DFT results

The tin impurity atom on the (110) facet of W (space group Im-3m, cubic) (surface: vicinal (5 4 -1) (no reconstruction), step-edge direction: [1-11], terrace width: 11.6 Å, coverage: 1 Sn per 8.2 Å of step) was studied in r²SCAN+rVV10 on rescaled PBEsol geometries (remark: this method missed its lab check), where its terrace-to-step segregation energy (lowest-energy site on each, positive for enrichment at steps) equals 0.50 eV, its shift in step-edge energy per unit length for terrace-to-step transfer of tin equals -60 meV/Å, its log10 enrichment factor of the preferred step site over the preferred terrace site from dilute-limit Boltzmann statistics at 25 °C equals 8.4, its log10 enrichment factor of the preferred step site over the preferred terrace site from dilute-limit Boltzmann statistics at 200 °C equals 5.3 and its log10 enrichment factor of the preferred step site over the preferred terrace site from dilute-limit Boltzmann statistics at 400 °C equals 3.7.